Computed values

Compound  Case  Functional  Remark  Result
o-phase Hf$_{0.5}$Zr$_{0.5}$O$_{2}$ with W(001) top and bottom electrodes and 6.0 added O per nm²  O atom (bonded to 1 Hf at 2.05 Å and 2 W at 2.07 to 2.14 Å; 0.1 Å from the defect's centre; 1.4 Å outside the electrode's outer plane that the polarization points away from) at an O vacancy (1.4 Å outside the electrode's outer plane that the polarization points away from) in a stack  PBEsol ΔSCF on r²SCAN geometries  atoms' shifts narrowly missed their lab check; one small model of the interface; the stack has a lower, rebuilt form; atoms move off their sites; the defect has rebonded away from its first site  O 1s core-level shift relative to the same atom in the defect-free structure 0.49 eV; initial-state component of the O 1s CLS vs. the same atom in the defect-free cell 0.48 eV; O 1s chemical shift due to final-state effects, relative to the same atom in the defect-free system 0.01 eV
Si(001) with an overlayer of HfSiO$_{4}$  O atom (bonded to 1 Si at 1.62 Å and 1 Hf at 1.94 Å with an angle of 178°; 2.1 Å from the defect's centre; 0.5 Å into the amorphous HfSiO4 from the interface) at an O vacancy (charge 0; 0.4 Å into the amorphous HfSiO4 from the interface) in a stack  HSE06 ΔSCF  atoms' shifts narrowly missed their lab check; one small model of the interface  O 1s XPS peak shift toward higher binding energy from the average position inside the amorphous HfSiO$_{4}$ before the defect is introduced -0.65 eV
amorphous multicomponent oxide with In, Ga and Zn cations in a mole ratio of 3:1:1  O atom (neighbours Ga at 1.91 Å (which has 4 O), In at 2.08 Å (4 O), In at 2.22 Å (5 O), In at 2.38 Å (6 O); 2.84 Å from the defect) at an O vacancy holding one H (charge +1; as H on metal; the missing O was bonded to 4 In; nearest metals In at 2.1 Å, In at 2.2 Å, In at 2.6 Å, In at 2.6 Å and In at 3.7 Å)  r²SCAN ΔSCF  not checked against measurements; a learned potential made the glass; without the cell's charged background, about 0.2 eV higher per unit of positive charge  O 1s core-level binding energy shift relative to the O average in the defect-free film 0.83 eV
bare hexagonal La2O3(0001)  O atom (bonded to C; O-C 1.14 Å) of intact adsorbed Mo(CO)6, coverage 0.83 per nm²  PBEsol ΔSCF on r²SCAN+rVV10 geometries  not checked against measurements; a bond of the surface opens; a little less sure, as it converged slowly  core-level O 1s binding-energy shift relative to O bonded to C in gaseous hexacarbonylmolybdenum -1.80 eV
Ga-Zn-O in the amorphous phase (Ga:Zn at. ratio 1:2)  O atom (neighbours Ga at 1.84 Å (which has 4 O), Zn at 1.89 Å (4 O), Ga at 1.90 Å (4 O); 2.04 Å from the defect) at an O vacancy (charge +2; the missing O was bonded to 1 Ga and 2 Zn; nearest metals Zn at 1.9 Å, Ga at 2.2 Å, Zn at 2.6 Å, Ga at 3.2 Å and Ga at 3.9 Å)  HSE06 ΔSCF on r²SCAN geometries  not checked against measurements; a learned potential made the glass; includes a lasting rearrangement of the glass; without the cell's charged background, about 0.2 eV higher per unit of positive charge  O 1s core-level binding energy shift relative to the O average in the defect-free film 1.25 eV
α-Al$_{2}$O$_{3}$ (0001) (hydroxylated, bridging OH: 15.3 nm⁻²)  O atom (in a molecule with no bond to the surface; bonded to C; accepting 2 H bonds from O) of intact adsorbed benzaldehyde, adsorbed at an areal density of 0.73/nm²  HSE06 ΔSCF on r²SCAN+rVV10 geometries  not checked against measurements; less sure, as electrons probably drifted into a level that the hole pulls down  core-level O 1s binding-energy shift (relative to O bonded to C in gaseous benzaldehyde) -1.01 eV
Si(001) with an overlayer of HfO$_{2}$  O atom (bonded to 2 Si at 1.62 to 1.70 Å with an angle of 133°; 1.6 Å from the defect's centre; 0.1 Å into the Si from the interface) at a Si dangling bond (backed by two Si and one O) (charge +1; 0.9 Å into the Si from the interface) in a stack  HSE06 ΔSCF  atoms' shifts narrowly missed their lab check; one small model of the interface; includes this model's interface dipole  O 1s XPS peak shift toward higher binding energy from the average position inside the amorphous HfO$_{2}$ before the defect is introduced 1.66 eV
fluorinated monoclinic HfO$_{2}$(-111) surface (18.3 F/nm²)  O atom (bonded to C, and to Hf of the surface) of intact adsorbed EtCOOH, adsorbed at an areal density of 0.76/nm²  r²SCAN ΔSCF on r²SCAN+rVV10 geometries  not checked against measurements; the surface is metastable, as it has a lower form; a bond of the surface opens  ΔE$_{B}$(O 1s) relative to gaseous CH3CH2COOH, O bonded to C 1.16 eV; initial-state part of the O 1s shift (relative to O bonded to C in gaseous EtCOOH) 2.67 eV; final-state (screening) part of the O 1s shift (relative to O bonded to C in gaseous EtCOOH) -1.51 eV
amorphous Ga-Zn oxide (Ga:Zn = 2:1)  O atom (of a hydroxyl; neighbours Zn at 1.89 Å (which has 4 O), Zn at 1.89 Å (4 O); H at 0.992 Å; 0.99 Å from the defect) at interstitial H (charge +1; as a hydroxyl; nearest metals Zn at 2.3 Å, Ga at 2.4 Å, Zn at 2.5 Å, Ga at 2.7 Å and Ga at 3.2 Å)  LAK ΔSCF on r²SCAN geometries  a learned potential made the glass; includes a lasting rearrangement of the glass; without the cell's charged background, about 0.2 eV higher per unit of positive charge  O 1s core-level binding energy shift relative to the O average in the defect-free film 0.82 eV
Ge(100)-(2×1) slab with one OH at the same end of every dimer in a row and one H at the opposite end  O atom (in HO4Ru; bonded to H and Ru; accepting an H bond from O) of reacted RuO4 (turned into HO4Ru (with H from the slab, on Ge)), adsorbed at an areal density of 0.78/nm²  r²SCAN ΔSCF on r²SCAN+rVV10 geometries  not checked against measurements; other products may be lower  E$_{B}$(O 1s) − E$_{B}$(O 1s, O bonded to Ru in RuO$_{4}$ gas) -3.43 eV; ΔBE_initial(O 1s) vs. O bonded to Ru in RuO$_{4}$(g) -2.41 eV; O 1s BE shift due to final-state effects, referenced to O bound to Ru in RuO$_{4}$ vapor -1.02 eV
bilayer of a-Al$_{2}$O$_{3}$ on top of a-InGaZn$_{4}$O$_{7}$  O atom (bonded to 3 Al at 1.92 to 2.09 Å and 1 In at 2.04 Å; bonded to the added In; 1.9 Å into the amorphous Al2O3 from the interface) at In on Al's site (charge 0; 2.1 Å into the amorphous Al2O3 from the interface) in a stack  PBEsol ΔSCF on HSE06 geometries  atoms' shifts narrowly missed their lab check; one small model of the interface  O 1s core-level shift relative to the same atom in the defect-free structure -0.11 eV; initial-state component of the O 1s CLS vs. the same atom in the defect-free cell 0.21 eV; O 1s chemical shift due to final-state effects, relative to the same atom in the defect-free system -0.32 eV
Ge(001) with an overlayer of GeO$_{2}$  O atom (bonded to 2 Ge at 1.74 to 1.75 Å with an angle of 135°; 2.6 Å from the defect's centre; 2.8 Å into the amorphous GeO2 from the interface) at an O vacancy (charge 0; 2.6 Å into the amorphous GeO2 from the interface) in a stack  HSE06 ΔSCF  atoms' shifts narrowly missed their lab check; one small model of the interface  O 1s core-level shift relative to the same atom in the defect-free structure 0.21 eV